First-principles data

Calculations on Ag2HgGeSe2Te2 in Fmm2 with r2SCAN+rVV10 yield a formation energy of -0.14 eV per atom.
With hybrid DFT (HSE06), we obtain for TlP5 in Pmc21 a formation energy of -0.06 eV per atom.
With DFT (r2SCAN), we obtain for Ca2NP3SnZr in Pm a formation energy of -0.95 eV per atom.
Calculations on CdFrI3 in C2/m with MS1 (remark: doubtful: it includes the strain energy of another functional's geometry) yield a formation energy of -1.13 eV per atom.
Calculations on Zr2PS2 in R-3m with r2SCAN+D3(BJ) yield a formation energy of -1.74 eV per atom.
With r2SCAN+SOC, we obtain for Au2Ge2Sr in P4/nmm (remark: doubtful: it includes the strain energy of another functional's geometry) a formation energy of -0.53 eV per atom.
With SevenNet-l3i5 (machine-learned potential), we obtain for Cu4NiRh3 in Cmmm a formation energy of 0.09 eV per atom.
With DFT (r2SCAN), we obtain for BS3Y4 in Cmmm a formation energy of -1.92 eV per atom.
With OFR2, we obtain for Fe3In2Ni3Pt8 in Fmm2 (remark: doubtful: it includes the strain energy of another functional's geometry) a formation energy of -0.26 eV per atom.
With DFT (r2SCAN), we obtain for A15 Ti3Ir in Pm-3n a formation energy of -0.62 eV per atom.
With hybrid DFT (HSE06), we obtain for Pt3Si6Ti in P3m1 (remark: doubtful: it includes the strain energy of another functional's geometry) a formation energy of -0.54 eV per atom.
With MACE-MPA-0 (machine-learned potential), we obtain for Mo2TaTiW2 in I4/mmm a formation energy of -0.13 eV per atom.
With hybrid DFT (HSE06), we obtain for BeCl6GeK2 in R3 (remark: doubtful: it relaxed to a cell whose proportions differ from the given one's by over 8%) a formation energy of -1.55 eV per atom.
Calculations on Ga6LaY2 in R-3m with DFT (PBEsol) yield a formation energy of -0.71 eV per atom.
With rVV10, we obtain for Ti2VSe6 in C2/m a formation energy of -0.91 eV per atom.
Calculations on Sr2BiF2 in I4/mmm with DFT (PBEsol) yield a formation energy of -2.73 eV per atom.
With DFT (PBEsol), we obtain for Ba2LaO6Ta in C2/m a formation energy of -3.21 eV per atom.
Calculations on Bi4La3Y in Cmmm with LAK (remark: doubtful: it includes the strain energy of another functional's geometry) yield a formation energy of -1.09 eV per atom.
With DFT (PBEsol), we obtain for PtRh2 in P-3m1 a formation energy of -0.01 eV per atom.
Calculations on RbNaCuSb in P21/m with hybrid DFT (HSE06) yield a formation energy of -0.39 eV per atom.
Calculations on an isolated sheet of MoPtS6Sn in P312 (number of layers: 1) with DFT (LDA) (remark: doubtful: it includes the strain energy of another functional's geometry) yield a formation energy of -0.46 eV per atom.
Calculations on InGaS3 in P61 with PBEsol+D3(BJ) (remark: doubtful: it includes the strain energy of another functional's geometry) yield a formation energy of -0.75 eV per atom.
With DFT (PBEsol), we obtain for Co4Nb5PtRu2 in Imm2 a formation energy of -0.19 eV per atom.
Calculations on Ga2In2SSe3 in Pm with PET-MAD-S 1.6+D3(BJ) (machine-learned potential) yield a formation energy of -0.69 eV per atom.